Within r2SCAN+rVV10, a short-circuited Ir(110)/HfO2(001)/Ir(110) capacitor with a polar Pca2_1 film (8 cation planes thick, fcc Ir strained to fit the film, abrupt single-domain model, polarization counted from cubic fluorite, polarized from bottom to top, with one O moved from the film's outermost layer into the electrode at the top interface, one per 79 Å², neutral cell, planes counted from the interface that the polarization points away from) (remark: not checked against measurements; an electrode reconstructed; the defect may be spread over several sites) is found to have a mean net Bader charge on the cations of cation layer 1 of 2.58 e, a mean net Bader charge on the cations of cation layer 2 of 2.65 e, a mean net Bader charge on the cations of cation layer 3 of 2.65 e, a mean net Bader charge on the cations of cation layer 4 of 2.66 e, a mean net Bader charge on the cations of cation layer 5 of 2.66 e and a mean net Bader charge on the cations of cation layer 6 of 2.66 e. a capacitor stack at 0 V (film: wurtzite AlN (0001), both electrodes: Ru (0001)) (8 cation planes thick, hcp Ru strained to fit the film, abrupt single-domain model, with 1 N added for each outermost cation at its top interface, polarized away from the top interface, planes counted from the interface that the polarization points away from) was studied in r2SCAN+rVV10 (remark: not checked against measurements), where its mean net Bader charge on the cations of cation layer 1 equals 2.40 e, its mean net Bader charge on the cations of cation layer 2 equals 2.40 e, its mean net Bader charge on the cations of cation layer 3 equals 2.40 e, its mean net Bader charge on the cations of cation layer 4 equals 2.40 e, its mean net Bader charge on the cations of cation layer 5 equals 2.40 e and its mean net Bader charge on the cations of cation layer 6 equals 2.40 e. a shorted capacitor of polar (Pca21) ZrO2 (111) between Ru(0001) electrodes (6 cation planes thick, hcp Ru strained to fit the film, abrupt single-domain model, polarization counted from cubic fluorite, with 1/2 O added for each outermost cation at its top interface, polarized away from the top interface, planes counted from the interface that the polarization points away from) was studied in r2SCAN+rVV10 (remark: not checked against measurements), where its mean net Bader charge on the cations of cation layer 1 equals 2.65 e, its mean net Bader charge on the cations of cation layer 2 equals 2.69 e, its mean net Bader charge on the cations of cation layer 3 equals 2.68 e, its mean net Bader charge on the cations of cation layer 4 equals 2.68 e, its mean net Bader charge on the cations of cation layer 5 equals 2.68 e and its mean net Bader charge on the cations of cation layer 6 equals 2.53 e. Within r2SCAN+rVV10, a shorted capacitor of polar (Pca21) Hf0.5Zr0.5O2 (001) between Ni(001) electrodes (6 cation planes thick, ordered alloy, fcc Ni strained to fit the film, abrupt single-domain model, polarization counted from cubic fluorite, planes counted from the interface that the polarization points away from) (remark: not checked against measurements) is found to have a mean net Bader charge on the cations of cation layer 1 of 2.58 e, a mean net Bader charge on the cations of cation layer 2 of 2.67 e, a mean net Bader charge on the cations of cation layer 3 of 2.67 e, a mean net Bader charge on the cations of cation layer 4 of 2.67 e, a mean net Bader charge on the cations of cation layer 5 of 2.67 e and a mean net Bader charge on the cations of cation layer 6 of 2.41 e. Within r2SCAN+rVV10, a shorted capacitor of polar (Pca21) Hf0.5Zr0.5O2 (001) between Pd(110) electrodes (8 cation planes thick, ordered alloy, fcc Pd strained to fit the film, abrupt single-domain model, polarization counted from cubic fluorite, polarized from bottom to top, with one O moved from the film's outermost layer into the electrode at the top interface, one per 79 Å², neutral cell, planes counted from the interface that the polarization points away from) (remark: not checked against measurements; an electrode reconstructed; the defect may be spread over several sites) is found to have a mean net Bader charge on the cations of cation layer 1 of 2.61 e, a mean net Bader charge on the cations of cation layer 2 of 2.67 e, a mean net Bader charge on the cations of cation layer 3 of 2.67 e, a mean net Bader charge on the cations of cation layer 4 of 2.67 e, a mean net Bader charge on the cations of cation layer 5 of 2.67 e and a mean net Bader charge on the cations of cation layer 6 of 2.67 e. Within r2SCAN+rVV10, a shorted capacitor of polar (Pca21) ZrO2 (001) between N-ended HfN(111) electrodes (8 cation planes thick, rock-salt HfN strained to fit the film, abrupt single-domain model, polarization counted from cubic fluorite, planes counted from the interface that the polarization points away from) (remark: not checked against measurements; an electrode reconstructed) is found to have a mean net Bader charge on the cations of cation layer 1 of 2.64 e, a mean net Bader charge on the cations of cation layer 2 of 2.68 e, a mean net Bader charge on the cations of cation layer 3 of 2.68 e, a mean net Bader charge on the cations of cation layer 4 of 2.68 e, a mean net Bader charge on the cations of cation layer 5 of 2.68 e and a mean net Bader charge on the cations of cation layer 6 of 2.68 e. a wurtzite Al0.86Sc0.14N(0001) film sandwiched between two Ir(111) electrodes under short-circuit boundary conditions (8 cation planes thick, ordered alloy with zigzag chains of the rarer cation, fcc Ir strained to fit the film, abrupt single-domain model, planes counted from the interface that the polarization points away from) was studied in r2SCAN+rVV10 (remark: not checked against measurements), where its mean net Bader charge on the cations of cation layer 1 equals 2.32 e, its mean net Bader charge on the cations of cation layer 2 equals 2.32 e, its mean net Bader charge on the cations of cation layer 3 equals 2.32 e, its mean net Bader charge on the cations of cation layer 4 equals 2.32 e, its mean net Bader charge on the cations of cation layer 5 equals 2.32 e and its mean net Bader charge on the cations of cation layer 6 equals 2.32 e. a short-circuited TaC(111)/Ga0.67Sc0.33N(0001)/TaC(111) capacitor with a wurtzite film and Ta-terminated electrodes (8 cation planes thick, ordered alloy with zigzag chains of the rarer cation, rock-salt TaC strained to fit the film, abrupt single-domain model, planes counted from the interface that the polarization points away from) was studied in r2SCAN+rVV10 (remark: not checked against measurements), where its mean net Bader charge on the cations of cation layer 1 equals 1.67 e, its mean net Bader charge on the cations of cation layer 2 equals 1.70 e, its mean net Bader charge on the cations of cation layer 3 equals 1.70 e, its mean net Bader charge on the cations of cation layer 4 equals 1.70 e, its mean net Bader charge on the cations of cation layer 5 equals 1.70 e and its mean net Bader charge on the cations of cation layer 6 equals 1.70 e. a shorted capacitor of tetragonal (P4mm) BaTiO3 (001) between Ru(0001) electrodes (11 cation planes thick, ending in BaO, hcp Ru strained to fit the film, single domain, planes counted from the interface that the polarization points away from) was studied in r2SCAN+rVV10 (remark: not checked against measurements; an interface reacted), where its mean net Bader charge on the cations of cation layer 1 equals 1.51 e, its mean net Bader charge on the cations of cation layer 2 equals 2.24 e, its mean net Bader charge on the cations of cation layer 3 equals 1.56 e, its mean net Bader charge on the cations of cation layer 4 equals 2.28 e, its mean net Bader charge on the cations of cation layer 5 equals 1.56 e and its mean net Bader charge on the cations of cation layer 6 equals 2.28 e.